First-principles data

Calculations on Ga$_{3}$InPSb$_{3}$ (Amm2) (+1.5% biaxial strain parallel to (100)) with TASK (remark: doubtful) yield an extinction coefficient at 589 nm of 0.835.